Calculated properties

At the r2SCAN meta-GGA level, Li7AsO2 (space group Fd-3m) shows a volume of 10.8 Å³/atom.
At the DFT (PBEsol) level, Al6W (space group Cmcm) shows a volume of 16.7 Å³/atom.